Simulation summary

When ordered Sn0.2Si0.8C (space group #119) ((100)-plane biaxial strain: +1.5%) is calculated with GFN1-xTB (tight binding), the average volume per atom is 12 Å3/atom.